Task: estimate the SevenNet-0 (machine-learned potential) result for Zn4Au2Pt3Rh3 [I4/mmm, #139] (under uniaxial strain of -2.4% in the [001] direction, other dimensions fixed).
Answer: strain energy per atom 5.709 meV per atom and uniaxial tensile stress (negative in compression) -5.124 GPa

Q: What does MACE-MPA-0 (machine-learned potential) give for Heusler Co2FeGe [Fm-3m, #225] (under uniaxial strain of +1.6% in the [111] direction, other dimensions fixed)?
A: The strain energy per atom is 3.598 meV per atom and the uniaxial tensile stress (negative in compression) is 5.947 GPa.